Simulation summary

Ti2Mo (Fmmm) | optB86b-vdW | density of states within about 0.2 eV of the Fermi level 1.400 states/eV per atom | mean Fermi velocity 2.727 10⁵ m/s
ScTiRuFe (F-43m) | rSCAN (remark: doubtful) | density of states within about 0.2 eV of the Fermi level 0.855 states/eV per atom | mean Fermi velocity 3.474 10⁵ m/s | spin polarisation near the Fermi level -62.27 % | largest spin moment on one atom 1.674 μB
Ba2Zn2SiGa (P-6m2) | r²SCAN | density of states within about 0.2 eV of the Fermi level 0.526 states/eV per atom | Drude plasma energy (mean over directions) 3.243 eV | Drude plasma energy (in the basal plane) 3.947 eV | Drude plasma energy (along c) 0.634 eV | resistivity times mean free path, ρλ (mean over directions) 25.82 10⁻¹⁶ Ω m² | resistivity times mean free path, ρλ (in the basal plane) 17.70 10⁻¹⁶ Ω m²
Mn2RhB2 (Cmmm) | MGGAC | density of states within about 0.2 eV of the Fermi level 0.351 states/eV per atom | spin polarisation near the Fermi level 38.77 % | largest spin moment on one atom 3.306 μB